Calculated properties

According to DFT (r2SCAN), a Zn atom (bonded to 3 O; to 4 O without the defect; 2.68 Å from the defect) at an O vacancy (charge +2; the missing O was bonded to 1 In and 2 Zn; nearest metals Zn at 2.6 Å, Zn at 2.7 Å, In at 3.1 Å, Zn at 3.5 Å and Ga at 3.6 Å) in amorphous InGaZnO4 (cooled at 270 K/ps) (remark: such values missed their lab check; a learned potential made the glass; includes a lasting rearrangement of the glass) has a C_Q(⁶⁷Zn) of 52.2 MHz and an asymmetry parameter η of the electric field gradient tensor of 0.17.